Computed values

With r2SCAN+SOC, we obtain for the (110) surface of MnP-type PdGe [Pnma] (7.6 Å film) a workfunction of 4.51 eV. With r²SCAN, we obtain for the (010) surface of Hf2RuPdBi2 [I-42d] (6.8 Å film) a workfunction of 4.00 eV. Calculations on LaRhPtAl<sub>2</sub>(100) [P4/nmm, No. 129] (6.5 Å film) with r²SCAN yield a workfunction of 3.86 eV. Calculations on the (100) surface of FePd8 [I4/mmm] (8.2 Å film) with PBEsol yield a workfunction of 4.80 eV. Calculations on Y<sub>5</sub>RuAg<sub>4</sub>(110) [P4/mmm, No. 123] (9.9 Å film) with HSE12s yield a workfunction of 3.34 eV. Calculations on CaZn<sub>3</sub>Al(100) [I4mm, No. 107] (10.4 Å film) with LDA yield a workfunction of 3.97 eV. With r²SCAN, we obtain for NbCoGe(11-20) [P6<sub>3</sub>mc, No. 186] (8.0 Å film) a workfunction of 4.50 eV. Calculations on the (001) surface of NiHfAs2 [Pnma] (13.0 Å film) with PBEsol yield a workfunction of 4.72 eV. With r²SCAN, we obtain for Pd4Sc2LaMg (11-20) [#166] (11.4 Å thin film) a workfunction of 3.57 eV. With r²SCAN, we obtain for CaMgSc<sub>2</sub>Zn<sub>4</sub>(10-10) [R-3m, No. 166] (6.8 Å film) a workfunction of 3.38 eV. Calculations on the (100) surface of YIrPtSi2 [P4/nmm] (6.1 Å film) with r2SCAN+D3(BJ)-ATM yield a workfunction of 4.34 eV. Calculations on Zr<sub>2</sub>Pd<sub>4</sub>ZnAl(10-10) [P-3m1, No. 164] (3.7 Å film) with vdW-DF3-opt2 yield a workfunction of 4.25 eV. With PBEsol, we obtain for Zr<sub>2</sub>Ag<sub>4</sub>Zn<sub>3</sub>(001) [Fmmm, No. 69] (20.1 Å film) a workfunction of 4.68 eV. With HSE06, we obtain for a (110)-cut slab of Y<sub>2</sub>ZnIn (about 10 Å thick, with Al for the outermost In) a workfunction of 3.68 eV. With r²SCAN, we obtain for YRhNiB<sub>2</sub>C(100) [I-4m2, No. 119] (3.6 Å film) a workfunction of 4.02 eV. With PBEsol, we obtain for Rh<sub>2</sub>CoAl(110) [Fm-3m, No. 225] (8.3 Å film) a workfunction of 4.92 eV. With LDA, we obtain for SnGe<sub>3</sub>(010) [Imm2, No. 44] (6.8 Å film, hydrogen-capped) a workfunction of 4.33 eV. Calculations on the (110) surface of TiTa2 [I4/mmm] (11.6 Å film) with HSE06 yield a workfunction of 4.81 eV. Calculations on a (001)-cut slab of Fe<sub>5</sub>Co<sub>6</sub>Al (about 12 Å thick ({110} on the underlying cubic axes), with Ni for the outermost Co) with r²SCAN yield a workfunction of 4.87 eV. With vdW-DF2, we obtain for the (010) surface of YPdGa2 [Cmcm] (15.0 Å film) a workfunction of 3.15 eV. With MS1, we obtain for AuIn<sub>6</sub>Bi<sub>2</sub>(110) [P2/m, No. 10] (7.6 Å film) a workfunction of 3.92 eV. Calculations on the (001) surface of NbVMo3 [Cmcm] (6.6 Å film) with HSE06 yield a workfunction of 4.70 eV. With HSE03, we obtain for a (11-20)-cut slab of LaIrZn (about 11 Å thick) (remark: doubtful: this k-mesh is coarse for a metal) a workfunction of 3.32 eV. Calculations on a (001) film of La4GeSb (about 9 Å thick (on the ordered crystal's own axes), with Bi for the outermost Sb) with PBEsol yield a workfunction of 3.58 eV.